Calculated properties

double perovskite calcium magnesium tungstate (010) surface, slab thickness = 5.6 Å | PBEsol | E$_{surf}$: 1.22 J/m2
ZnSi$_2$O$_5$ (001) surface (space group Cmcm, #63), slab thickness = 14.6 Å | MACE-MPA-0+D3(BJ) (machine-learned potential) | E$_{surf}$: 0.83 J/m2
Ba$_2$AgCu (010) surface (space group P2$_1$/m, #11), slab thickness = 6.9 Å | PET-OMAD-S (machine-learned potential) | E$_{surf}$: 0.43 J/m2
Nb$_5$Mo (110) surface (space group P4/mmm, #123), slab thickness = 6.9 Å | MACE-MPA-0 (machine-learned potential) | E$_{surf}$: 2.20 J/m2